Computed values

When Ru3HgB [Pm-3m] is calculated with GGA-PBE, the net magnetic moment μ is 0.34 μ_B/atom.
We ran GGA-PBEsol on the (11-20) surface of L11 NiCu [R-3m] (7.4 Å film) and found that its net magnetic moment μ is 0.19 μ_B/atom.
When a sheet of ZrVS4 is calculated with HSEsol, the net magnetic moment μ is 0.17 μ_B/atom.
We ran GGA-PBE on the (001) facet of α-Sr₂VO₄ (thickness t = 6.4 Å) and found that its net magnetic moment μ is 0.11 μ_B/atom.
We ran PW91 on the (110) surface of D03 Fe3Ga [Fm-3m] (8.0 Å film) and found that its net magnetic moment μ is 1.63 μ_B/atom.
When the (110) facet of CoFe [Pm3̄m, No. 221] (thickness t = 15.6 Å) is calculated with DFT-LDA, the net magnetic moment μ is 2.14 μ_B/atom.
When the (111) facet of cerium hexaboride (CeB₆) [Pm3̄m, No. 221] (thickness t = 7.1 Å) is calculated with r²SCAN, the net magnetic moment μ is 0.13 μ_B/atom.
We ran r²SCAN on the (112̄0) facet of manganese monoantimonide (MnSb) [P6₃/mmc, No. 194] (thickness t = 8.0 Å) and found that its net magnetic moment μ is 1.93 μ_B/atom.
We ran GGA-PBEsol on the (100) facet of Mn₂Fe₂Co [C2/m, No. 12] (thickness t = 17.2 Å) and found that its net magnetic moment μ is 1.87 μ_B/atom.
We ran GGA-PBE on a (100) film of VO2 (about 11 Å thick, with Se for the outermost O) (remark: doubtful: the cells may be in different spin or electronic states, so their differences needn't come from the stated change) and found that its net magnetic moment μ is 0.32 μ_B/atom.
We ran GGA-PBE on the (112̄0) facet of Rb₂LiFeF₆ [P3̄m1, No. 164] (thickness t = 6.1 Å) and found that its net magnetic moment μ is 0.50 μ_B/atom.
When the (001) facet of Co₃Cu₂ [C2/m, No. 12] (thickness t = 3.9 Å) is calculated with GGA-PBEsol, the net magnetic moment μ is 1.01 μ_B/atom.